First-principles data

Crystal  Space group  Case  Method  Frequency below which heat is carried in 100 nm grains (50%) [cm-1]  Frequency below which heat is carried in 100 nm grains (90%) [cm-1]
CaC₂O₂N₂  R3c  at 300 K  r²SCAN  83  323